Computed values

monoclinic SrBiO3 (C2/c, No. 15) was studied in r2SCAN, where its mean Bader charge (Sr) equals 1.63 e, its mean Bader charge (Bi) equals 2.24 e and its mean Bader charge (O) equals -1.29 e. Within r2SCAN+rVV10, C15H13N3O5SZn (P-1) is found to have a mean Bader charge (N) of -1.34 e, a mean Bader charge (H) of 0.19 e, a mean Bader charge (Zn) of 1.35 e, a mean Bader charge (C) of 0.21 e, a mean Bader charge (O) of -1.38 e and a mean Bader charge (S) of 4.05 e. ScNi2Si3 (I4/mmm) was studied in r2SCAN, where its mean Bader charge (Sc) equals 1.63 e, its mean Bader charge (Ni) equals -0.93 e and its mean Bader charge (Si) equals 0.08 e. Within r2SCAN, orthorhombic Hf6FeZn5 (Immm, No. 71) is found to have a mean Bader charge (Hf) of 1.14 e, a mean Bader charge (Fe) of -1.40 e and a mean Bader charge (Zn) of -1.09 e. Within r2SCAN, tetragonal LaPdPtSi (P4/nmm, No. 129) is found to have a mean Bader charge (La) of 1.64 e, a mean Bader charge (Pd) of -0.81 e, a mean Bader charge (Pt) of -1.38 e and a mean Bader charge (Si) of 0.56 e. Within r2SCAN, monoclinic Ti8V2Ir (C2/m, No. 12) is found to have a mean Bader charge (Ti) of 0.59 e, a mean Bader charge (V) of -0.84 e and a mean Bader charge (Ir) of -3.08 e. As2O5 (P212121) was studied in r2SCAN, where its mean Bader charge (As) equals 2.93 e and its mean Bader charge (O) equals -1.17 e. Rb3Bi2SbTe6 (C2/m) was studied in r2SCAN+rVV10, where its mean Bader charge (Rb) equals 0.77 e, its mean Bader charge (Bi) equals 0.89 e, its mean Bader charge (Sb) equals 0.74 e and its mean Bader charge (Te) equals -0.80 e. tetragonal Pd6GaTe (P4/mmm, No. 123) was studied in r2SCAN, where its mean Bader charge (Pd) equals -0.17 e, its mean Bader charge (Ga) equals 0.68 e and its mean Bader charge (Te) equals 0.36 e. orthorhombic SnSb2Te4 (Cmcm, No. 63) was studied in r2SCAN+rVV10, where its mean Bader charge (Sn) equals 0.70 e, its mean Bader charge (Sb) equals 0.63 e and its mean Bader charge (Te) equals -0.49 e. Within r2SCAN+rVV10, trigonal ordered Hg0.5Cd0.5Te (P3m1, No. 156) is found to have a mean Bader charge (Hg) of 0.19 e, a mean Bader charge (Cd) of 0.60 e and a mean Bader charge (Te) of -0.39 e. Sc4CoPt3 (Pmmm) was studied in r2SCAN, where its mean Bader charge (Sc) equals 1.62 e, its mean Bader charge (Co) equals -1.09 e and its mean Bader charge (Pt) equals -1.80 e. orthorhombic BaNiPuS3 (Cmcm, No. 63) was studied in r2SCAN, where its mean Bader charge (Ba) equals 1.47 e, its mean Bader charge (Ni) equals 0.33 e, its mean Bader charge (Pu) equals 1.78 e and its mean Bader charge (S) equals -1.19 e. orthorhombic HoFeO3 was studied in r2SCAN+U, where its mean Bader charge (Ho) equals 2.20 e, its mean Bader charge (Fe) equals 1.89 e and its mean Bader charge (O) equals -1.36 e. monoclinic BiAuSnTe3 (P21/m, No. 11) was studied in r2SCAN+rVV10, where its mean Bader charge (Bi) equals 0.79 e, its mean Bader charge (Au) equals -0.29 e, its mean Bader charge (Sn) equals 0.75 e and its mean Bader charge (Te) equals -0.42 e. monoclinic LaZrTaN3 (P21/m, No. 11) was studied in r2SCAN, where its mean Bader charge (La) equals 1.63 e, its mean Bader charge (Zr) equals 2.03 e, its mean Bader charge (Ta) equals 1.76 e and its mean Bader charge (N) equals -1.81 e. Within r2SCAN, tetragonal SrMn2As2 (I4/mmm, No. 139) is found to have a mean Bader charge (Sr) of 1.49 e, a mean Bader charge (Mn) of 0.74 e and a mean Bader charge (As) of -1.49 e. Within r2SCAN, tetragonal LaAg2Zn4 (I4/mmm, No. 139) is found to have a mean Bader charge (La) of 1.39 e, a mean Bader charge (Ag) of -0.34 e and a mean Bader charge (Zn) of -0.18 e. Within r2SCAN, tetragonal Pd5TlAs (P4/mmm, No. 123) is found to have a mean Bader charge (Pd) of -0.12 e, a mean Bader charge (Tl) of 0.44 e and a mean Bader charge (As) of 0.17 e. Within r2SCAN+rVV10, rhombohedral In5Cl9 (R-3c, No. 167) is found to have a mean Bader charge (In) of 1.20 e and a mean Bader charge (Cl) of -0.67 e. tetragonal ordered NaLiSe0.5S0.5 (P4mm, No. 99) was studied in r2SCAN, where its mean Bader charge (Na) equals 0.84 e, its mean Bader charge (Li) equals 0.87 e, its mean Bader charge (Se) equals -1.70 e and its mean Bader charge (S) equals -1.73 e. monoclinic Ac2MgMnS6 (P21/c, No. 14) was studied in r2SCAN, where its mean Bader charge (Mg) equals 1.70 e, its mean Bader charge (Mn) equals 1.39 e, its mean Bader charge (Ac) equals 2.12 e and its mean Bader charge (S) equals -1.22 e. Within r2SCAN+rVV10, monoclinic C10H4Br2N4S4 (P21/c, No. 14) is found to have a mean Bader charge (C) of 0.16 e, a mean Bader charge (H) of 0.10 e, a mean Bader charge (N) of -1.51 e, a mean Bader charge (S) of 1.02 e and a mean Bader charge (Br) of -0.02 e. Within r2SCAN+rVV10, Na2LaPuSe4 (P2/m) is found to have a mean Bader charge (Na) of 0.86 e, a mean Bader charge (La) of 1.83 e, a mean Bader charge (Pu) of 1.74 e and a mean Bader charge (Se) of -1.32 e.